Calculated properties

Compound  Space group  System  Method  Remark  Result
MgCd₄Zn₃S₈  No. 156  In atom occupying a Zn lattice site (In_Zn) (site 3 of 3), with 16.7% indium  r2SCAN  doubtful: the moment doesn't fit the electron count, so bands are partly filled on this k-mesh  net spin moment of the cell 0.714 μB; largest spin moment on one atom 0.195 μB
MgTi  No. 129  Zn atom occupying a Mg lattice site (Zn_Mg), on 1 of 18 sublattice sites  PBEsol  -  substitution energy -0.31 eV
LaRh₂P₂  No. 154  neutral vacancy on the La sublattice (V_La), simulation box of 30 atoms  PBEsol  -  density of states within about 0.4 eV of the Fermi level 0.493 states/eV per atom
IrPt₃Ge₄  No. 6  neutral vacancy on the Pt sublattice (V_Pt) (site 1 of 3), simulation box of 32 atoms  r2SCAN  -  mean outward shift of the defect site's first shell of neighbours -0.081 Å; largest shift of a host atom 0.211 Å
RbCdZrF₇  No. 63  -  r2SCAN  -  calculated widest gap near the Fermi level 6.127 eV; calculated gap between filled and empty levels 6.127 eV
KNaSrCaBr6  R3  -  r2SCAN  -  volume 34.9 Å³/atom
ordered CaMg₀.₅Zn₁.₅  No. 194  Ag atom occupying a Mg lattice site (Ag_Mg), on 1 of 6 sublattice sites  LDA  doubtful: it includes the strain energy of another functional's geometry  substitution energy -0.51 eV
γ-germanium nitride  No. 227  Ta atom occupying a Ge lattice site (Ta_Ge) (4-fold site), on 1 of 12 sublattice sites  PET-OMat-S (machine-learned potential)  -  substitution energy -1.68 eV